Calculated properties

LiAlSi2As4 (Pc) by r2SCAN => theoretical density 3.72 g/cm^3, cohesive energy 3.61 eV atom⁻¹
PtHf7V8W4O48 (P1) by HSE06 => calculated E$_{g}$ (direct) 3.83 eV
KSr$_{4}$Ti$_{2}$Ta$_{6}$Ru$_{16}$Sn$_{8}$ (No. 139), pair: Ta Ti by a learned potential => lowest energy to swap two atoms with a machine-learned force field (MLFF-optimized cells, not reoptimized by DFT) 0.02 eV, MLIP energy of the most stable alternative ordering relative to the crystal (smallest cells, or any cell if clearly below the crystal, relaxed with the MLIP but not DFT) -1 meV/atom
RhPd$_{4}$Ga$_{2}$Ge (No. 55) by r2SCAN+rVV10 => bulk elastic modulus 176 GPa
LiCuZnSiS$_{4}$ (No. 7) by r2SCAN => magnetization M 0.00 μB/atom
CoPt2Zn (P4/mmm), (111) surface by r2SCAN => electron work function 4.94 eV
SrCaTiGeO$_{6}$(11$\bar{2}$0) surface (No. 146) by r2SCAN => E$_{surf}$ 1.29 J/m^2
Li$_{2}$MgSe$_{2}$ (No. 137) by r2SCAN+rVV10 => shear modulus of elasticity 22 GPa, tensile modulus 56 GPa